{"compound": "orthorhombic Ga3NAsSb", "space_group": "Imm2", "method": "r²SCAN+SOC", "ΔH_f [eV/atom]": -0.06}
{"compound": "hexagonal Nb4SnC2P", "space_group": "P-6m2", "method": "HSE", "remark": "doubtful: it includes the strain energy of another functional's geometry", "ΔH_f [eV/atom]": -0.76}
{"compound": "orthorhombic Zr4SiC2", "space_group": "Cmcm", "method": "GGA-PBEsol", "ΔH_f [eV/atom]": -0.87}
{"compound": "monoclinic TaSn2S6", "space_group": "C2/m", "system": "freestanding sheet, number of layers: 1", "method": "r²SCAN", "remark": "doubtful: it includes the strain energy of another functional's geometry", "ΔH_f [eV/atom]": -0.69}
{"compound": "MgYPd2", "space_group": "P4/mmm", "method": "HSE", "remark": "doubtful: it includes the strain energy of another functional's geometry", "ΔH_f [eV/atom]": -0.92}
{"compound": "orthorhombic K2PtSb2", "space_group": "Cmcm", "method": "r²SCAN+D3(BJ)-ATM", "ΔH_f [eV/atom]": -0.57}
{"compound": "orthorhombic Sc3Ni4Ge2Si2", "space_group": "Immm", "method": "MACE-MPA-0 (machine-learned potential)", "ΔH_f [eV/atom]": -0.82}
{"compound": "AgInSn2", "space_group": "P4/mmm", "method": "MS-B86bl", "remark": "doubtful: it includes the strain energy of another functional's geometry", "ΔH_f [eV/atom]": 0.01}
{"compound": "monoclinic La4Co2Zn2Cd", "space_group": "P2/m", "method": "r²SCAN", "ΔH_f [eV/atom]": -0.19}
{"compound": "tetragonal zirconium germanate", "space_group": "I41/amd", "method": "SevenNet-l3i5+D3(BJ) (machine-learned potential)", "ΔH_f [eV/atom]": -2.56}
{"compound": "monoclinic TaRh", "space_group": "P2/m", "method": "r²SCAN+SOC", "ΔH_f [eV/atom]": -0.48}
{"compound": "orthorhombic NaLi3S4", "space_group": "C222", "method": "optB88-vdW", "ΔH_f [eV/atom]": -1.06}
{"compound": "monoclinic Ti2Br3ClI2", "space_group": "Pm", "method": "r²SCAN+D3(BJ)", "remark": "doubtful: it includes the strain energy of another functional's geometry", "ΔH_f [eV/atom]": -1.53}
{"compound": "tetragonal TiIrO4", "space_group": "I41md", "method": "r²SCAN+rVV10", "remark": "doubtful: it includes the strain energy of another functional's geometry", "ΔH_f [eV/atom]": -2.12}
{"compound": "cohenite (iron carbide)", "observed": "formation enthalpy = 5 kcal/mol (298 K)", "method": "SevenNet-0 (machine-learned potential)", "ΔH_f [eV/atom]": -0.05}
{"compound": "tetragonal Au4Cu4Ge", "space_group": "I4/mmm", "method": "GGA-PBEsol", "ΔH_f [eV/atom]": 0.02}
{"compound": "LaAu6", "space_group": "C2/c", "method": "SevenNet-0 (machine-learned potential)", "ΔH_f [eV/atom]": -0.46}
{"compound": "hexagonal CaPt3PdB", "space_group": "P6/mmm", "method": "WC", "remark": "doubtful: it includes the strain energy of another functional's geometry", "ΔH_f [eV/atom]": -0.66}
{"compound": "tetragonal Ti2TaNi", "space_group": "P4/mmm", "method": "HSE", "remark": "doubtful: it includes the strain energy of another functional's geometry", "ΔH_f [eV/atom]": -0.16}
{"compound": "orthorhombic TaMoNb4W10", "space_group": "Amm2", "method": "PET-OMat-S (machine-learned potential)", "ΔH_f [eV/atom]": -0.05}
{"compound": "In6BiSb2Se3", "space_group": "C2/m", "method": "PET-MAD-S 1.6 (machine-learned potential)", "ΔH_f [eV/atom]": -0.33}
{"compound": "Ag2AlGaCl2Br6", "space_group": "P1", "method": "PBEsol+D3(BJ)", "remark": "doubtful: it includes the strain energy of another functional's geometry", "ΔH_f [eV/atom]": -0.94}
{"compound": "UAuSn", "space_group": "P63/mmc", "method": "PET-OMat-S (machine-learned potential)", "ΔH_f [eV/atom]": -0.24}
{"compound": "monoclinic Al6NAsSb4", "space_group": "C2", "method": "SevenNet-l3i5+D3(BJ) (machine-learned potential)", "ΔH_f [eV/atom]": -0.19}
{"compound": "trigonal Ba2PdSn6", "space_group": "P-3m1", "method": "GGA-PBEsol", "ΔH_f [eV/atom]": -0.61}
{"compound": "hexagonal SrCu3Si2", "space_group": "P63/mmc", "method": "PET-MAD-S 1.6 (machine-learned potential)", "ΔH_f [eV/atom]": -0.25}
{"compound": "SrPt4Sb4P2", "space_group": "Cc", "method": "PET-OMat-S (machine-learned potential)", "ΔH_f [eV/atom]": -0.62}
{"compound": "Ta3V2Si", "space_group": "Cmmm", "method": "GGA-PBEsol", "ΔH_f [eV/atom]": -0.17}
{"compound": "monoclinic MnFe3Al2B4", "space_group": "Cm", "method": "SevenNet-l3i5 (machine-learned potential)", "ΔH_f [eV/atom]": -0.46}
{"compound": "tetragonal Sc3Rh2Pt", "space_group": "P4/mmm", "method": "HSE", "remark": "doubtful: it includes the strain energy of another functional's geometry", "ΔH_f [eV/atom]": -1.29}
{"compound": "orthorhombic Ir3Rh3Pt2Al8", "space_group": "Fmm2", "method": "PET-OMat-S (machine-learned potential)", "ΔH_f [eV/atom]": -0.98}
{"compound": "monoclinic CaMg2Al2N4", "space_group": "Cm", "method": "r²SCAN", "ΔH_f [eV/atom]": -1.28}